Simulation summary

## hexagonal germanium(IV) oxide, (Hᵢ + Hᵢ) complex, charge +1, spin 1/2, about C1 symmetry, nucleus: O with 2 Ge at 1.75 to 1.79 Å, 1.79 Å from the atom with the most spin
hybrid DFT (HSE06) results
remark: this charge is never the stable one
PAW-sphere p spin population of the atom: 0.160 electrons

## hydroxylated hexagonal La₂O₃(0001) surface with 10.0 OH/nm², band of the O-H stretch of weakly hydrogen-bonded OH bonded to three La (the higher in wavenumber of 2 such; one mode per cell) at the reacting site before the step O-H* + O-HfCl3* → (O)2HfCl2* + HCl (earlier: HfCl4 binds at O-H and loses Cl as HCl), 1.2 nm² supercell
r²SCAN+rVV10 results
remark: such values missed their lab check in r2SCAN+rVV10; one of several forms of this termination; rough for a hydrogen-bonded group
anharmonicity-corrected wavenumber (Morse model): 3564 cm-1

## cubic zinc-blende AlN with 25% of the cations substituted by Be and 25% by Si, relaxed lattice parameters and positions (zero stress), one Al₂₄Be₁₂Si₁₂N₄₈ SQS, no configurational averaging
r²SCAN+rVV10 results
remark: not checked against measurements
a-axis lattice constant: 4.223 angstrom

## BCl₃/Si(111):OH, with each top-layer Si bonded to a single OH, molecular adsorbate, areal density 0.87 nm⁻²
r²SCAN+rVV10 results
remark: an idealized termination; a bond of the surface opens
surface preparation energy (distortion to the adsorption geometry): 2.70 eV
E(adsorbate in adsorbed geometry) − E(relaxed free adsorbate): 2.26 eV
E_int between the deformed adsorbate and surface: -6.01 eV
E_ads,nl (nonlocal dispersion part of the adsorption energy): -0.33 eV
change in zero-point energy upon adsorption: 0.03 eV
largest harmonic wavenumber of the adsorbed species: 1226 cm-1

## O vacancy with added N near the amorphous La₂O₃/amorphous SiO₂ interface, z = 0.5 Å into amorphous La₂O₃, with z = 0 at interface 1
TASK results
remark: one site in one model; the glass itself may hold the carrier; includes a wider rearrangement of the stack; the same calculation in HSE06 missed its lab check
E(+2/+1) − EV, with EV of amorphous La₂O₃: 0.88 eV

## surface reaction CH₃OH_ads → CH₃O_ads + H_ads on Ru(0001) with 9.8 × 10¹⁴ cm⁻² of preadsorbed CO, 1.02 nm² surface supercell
rev-vdW-DF2 results
remark: not checked against measurements
ΔE_rxn (species adsorbed separately): -0.40 eV

## insertion Sn(CH₃)₄(g) + SiCl₂(g) → Sn(SiCl₂CH₃)(CH₃)₃(g)
ωB97M-V//ωB97X-D3(BJ) results
remark: this method missed its lab check on activation energies
activation enthalpy at 298 K relative to the separated reactants on the singlet surface: 52.3 kJ mol⁻¹

## Ni(PF₃)₄(ads) → Ni(PF₃)₃(ads) + PF₃(ads) on Ni₂Al₃(10-11) with Al termination
rev-vdW-DF2 results
remark: this method puts whole depositions too far uphill; an adsorbate has partly split
ΔE_rxn (species adsorbed separately): -2.36 eV